DFT results

Compound; Symmetry; Case; Theory; Remark; Result
ordered GaP0.5As0.5; No. 156; lattice fixed to that of Al2PAs; GGA-PBE; -; conduction-band effective mass 0.10 mₑ
VTi2NbO8; No. 8; -; GGA-PBEsol; -; ΔEf -2.87 eV per atom
In2GaAl3N6; P3m1; at 10 GPa; GGA-PBE; without LO-TO splitting; highest Γ-point phonon frequency 839 1/cm
SnTiBiLiO6; No. 146; +2.25% strain applied along the [11-20] axis; r2SCAN meta-GGA; doubtful; conduction-band effective mass 1.88 mₑ
ordered Sb2Se0.5Te2.5; No. 8; -; PBE+D3(BJ); -; ΔEf -0.10 eV per atom
Al2Ga6NP7; No. 6; (100)-plane biaxial strain: +1.6%; GGA-PBE; -; "distance from P to its farthest first-shell neighbor 2.467 angstrom; strain perpendicular to the (100) plane -0.921 %"
NiPO3; -; sheet; r2SCAN meta-GGA; not the ground state; net magnetic moment μ 0.40 μB per atom
BaPaO3; Pm-3m; -; AM05; -; "density of states within about 0.2 eV of the Fermi energy 0.769 states/eV per atom; spin polarisation near the Fermi level 86.75 %; maximum local spin moment 0.783 Bohr magnetons"